DFT results

Task: estimate the r²SCAN result for orthorhombic ZrSr2O4 in Pbam, no. 55.
Answer: b-axis hole effective mass 2.0 m_0, effective mass of holes in the c direction 2.5 m_0 and hole eff. mass (a direction) 6.6 m_0

Task: estimate the r²SCAN result for TiFePt3 in C2/c.
Answer: Fermi-level DOS projected onto Ti 3d orbitals (per eV per Ti atom) 0.90, Fermi-level DOS projected onto Fe 3d orbitals (per eV per Fe atom) 0.86 and Fermi-level DOS projected onto Pt 5d orbitals (per eV per Pt atom) 0.34

Q: What does r²SCAN give for tetragonal Pd3MgCa4 in I4/mcm, no. 140?
A: The mean Bader basin volume V_Bader of Ca is 15.2 Å³, the mean Bader basin volume V_Bader of Mg is 8.9 Å³ and the mean Bader basin volume V_Bader of Pd is 39.1 Å³.

Task: estimate the r²SCAN result for BaWN3 in P2.
Answer: effective mass of holes at 2° to the ab-plane normal 1.0 m_0, hole effective mass at 2° from the a axis 3.5 m_0 and b-axis hole effective mass 6.9 m_0

Task: estimate the HSE06 result for monoclinic PbLiKS2 in C2/m, no. 12.
Answer: theoretical band gap 2.52 eV

Q: What does r²SCAN give for trigonal Pd2SrBaP2 in P-3m1, no. 164?
A: The worst-axis ρ0λ is 218 ×10⁻¹⁶ Ω m².

Task: estimate the r²SCAN result for Mg3Pt3In in R-3m.
Answer: unscreened Drude ħω_p 5.42 eV, energy of the lowest-lying plasmon 12.50 eV, Q_LSP (−ε′/ε″) at 633 nm 0.66, percentage of solar radiation absorbed by an opaque slab 31 %, visible light transmittance of a 10 nm film 33 % and width of the hyperbolic frequency range 0.00 eV

Q: What does r²SCAN give for orthorhombic Cu2O5S in Pnnm, no. 58?
A: The B/G ratio is 2.44, the longitudinal sound velocity is 4.91 km s⁻¹, the transverse acoustic velocity is 2.53 km s⁻¹, the vm is 2.83 km s⁻¹, the Debye temp. is 360 K and the amorphous limit of the lattice thermal conductivity is 1.0 W m⁻¹ K⁻¹.

Q: What does r²SCAN give for tetragonal PdCeAsO in P4/nmm, no. 129?
A: The atomic volume is 17.7 Å³/atom.

Q: What does r²SCAN give for cubic Al16Ir7Nb6 in Fm-3m, no. 225?
A: The average net Bader charge per Nb atom is 0.78 e, the average net Bader charge per Ir atom is -4.92 e and the average net Bader charge per Al atom is 1.86 e.

Task: estimate the r²SCAN+rVV10 result for orthorhombic BiLa4Te3 in Cmmm, no. 65.
Answer: DOS-weighted average of E − EF over occupied Bi 6p states -2.45 eV, Te 5s electron count per atom (filled states) 1.6, DOS-weighted average of E − EF over occupied Te 5s states -12.25 eV, Te 5p electron count per atom (filled states) 4.4 and DOS-weighted average of E − EF over occupied Te 5p states -4.02 eV

Q: What does r²SCAN give for NbRh in Amm2?
A: The magnetic moment is 0.00 μB/atom.

Q: What does r²SCAN+rVV10 give for orthorhombic ScSr3As3 in Pnma, no. 62?
A: The EFG Vzz (Sc) is -0.88 ×10²¹ V/m², the Sc-site field-gradient asymmetry parameter is 0.93, the Sc quadrupolar coupling constant CQ (absolute value) is 4.66 MHz and the highest Sc NQR frequency is 0.906 MHz.

Task: estimate the r²SCAN result for tetragonal AlMn5Ta4 in P4/mmm, no. 123.
Answer: bare plasma frequency ωpl 3.22 eV, rms Fermi velocity ⟨v_F²⟩^(1/2) 4.60 ×10⁵ m/s, ρλ 23.6 ×10⁻¹⁶ Ω m², lowest free-carrier plasma energy 1.37 eV, maximum plasma frequency 3.82 eV and ρ0λ along the best axis 17.0 ×10⁻¹⁶ Ω m²

Task: estimate the r²SCAN+rVV10 result for rhombohedral Sb2Po2S in R-3m, no. 166.
Answer: Sb 5s electron count per atom (filled states) 1.9, DOS-weighted average of E − EF over occupied Sb 5s states -8.80 eV, Sb 5p electron count per atom (filled states) 2.7, Po 6p electron count per atom (filled states) 4.1, DOS-weighted average of E − EF over occupied Po 6p states -2.69 eV and S 3p electron count per atom (filled states) 4.6

Q: What does r²SCAN give for Li2VPN4 in I-4?
A: The effective mass of electrons is 1.30 m_0.